Compound & Space group & Case & Functional & Substitutional energy [eV] \\
\hline
ZrSe$_{2}$ & Pca2$_{1}$ & point defect $\mathrm{S_{Se}}$ (4-fold site), 1/16 substitution & r2SCAN meta-GGA & -0.36 \\
Ti$_{3}$Hf$_{2}$N$_{4}$ & P$\bar{3}$m1 & point defect $\mathrm{Zr_{Ti}}$ (3-fold site), 1/12 substitution & DFT (PBEsol) & 0.25 \\